Computed values

According to r²SCAN, monoclinic CoYZn11 (C2/m, monoclinic) has a number of 4d electrons per yttrium atom in filled states of 3.0, a centre of gravity of the occupied Y 4d states with respect to the Fermi energy of -2.23 eV, a number of 3d electrons per cobalt atom in filled states of 8.1, a centre of gravity of the occupied Co 3d states with respect to the Fermi energy of -1.95 eV, a number of 3d electrons per zinc atom in filled states of 10 and a centre of gravity of the occupied Zn 3d states with respect to the Fermi energy of -7.72 eV.

According to r²SCAN, tetragonal Al2FePd (P4/mmm, tetragonal) has a number of 3d electrons per iron atom in filled states of 7.1, a centre of gravity of the occupied Fe 3d states with respect to the Fermi energy of -1.59 eV, a number of 4d electrons per palladium atom in filled states of 9.4, a centre of gravity of the occupied Pd 4d states with respect to the Fermi energy of -4.03 eV, a number of 3p electrons per aluminum atom in filled states of 2.3 and a centre of gravity of the occupied Al 3p states with respect to the Fermi energy of -4.06 eV.